{"compound": "VMnAlC", "space_group": "P-6m2", "system": "Sn-for-Al substitution (next to 6 Al and 6 Mn), 25% Sn", "method": "DFT (PBE)", "lattice constant a [Å]": 2.947, "lattice constant c [Å]": 12.70, "mean distance from the doped site to its 12 nearest neighbours [Å]": 2.875, "change in volume per atom [%]": 4.179}
{"compound": "ordered GaP0.5As0.5", "space_group": "Pmn2_1", "system": "Si-for-P substitution, 1 in 8", "method": "DFT (r2SCAN)", "lattice constant a [Å]": 3.936, "lattice constant b [Å]": 7.872, "lattice constant c [Å]": 5.565, "mean distance from the doped site to its 4 nearest neighbours [Å]": 2.376, "change in volume per atom [%]": 0.494}
{"compound": "ordered W0.25Mo0.75S0.25Se1.75", "space_group": "P3m1", "method": "rev-vdW-DF2", "lattice constant a [Å]": 3.286, "lattice constant c [Å]": 25.93}
{"compound": "Sn3SeTe2", "space_group": "P-3m1", "system": "Br substituting for Se, 1 in 4", "method": "DFT (PBEsol)", "lattice constant a [Å]": 4.418, "lattice constant c [Å]": 10.67, "mean distance from the doped site to its 6 nearest neighbours [Å]": 3.122, "change in volume per atom [%]": 1.895}
{"compound": "β-germanium(IV) nitride", "system": "O-for-N substitution (site 2 of 2), 1 in 16", "method": "DFT (PBE)", "lattice constant a [Å]": 8.196, "lattice constant c [Å]": 3.149, "mean distance from the doped site to its 3 nearest neighbours [Å]": 1.939, "change in volume per atom [%]": 1.792}
{"compound": "hexagonal gadolinia", "system": "N-for-O substitution (4-fold site), 5.56% N", "method": "DFT-LDA", "lattice constant a [Å]": 3.686, "lattice constant c [Å]": 5.730, "mean distance from the doped site to its 4 nearest neighbours [Å]": 2.240, "change in volume per atom [%]": 0.051}
{"compound": "platinum", "system": "(111)-oriented slab, about 12 Å thick", "method": "DFT (PBE)", "lattice constant a [Å]": 2.805, "mean distance to the nearest neighbour [Å]": 2.794, "height between the outermost atoms [Å]": 9.158}
{"compound": "ordered ZnS0.25Se0.75", "space_group": "Cm", "method": "DFT (r2SCAN)", "lattice constant a [Å]": 13.70, "lattice constant b [Å]": 7.913, "lattice constant c [Å]": 6.853, "β of the conventional cell [°]": 109.5}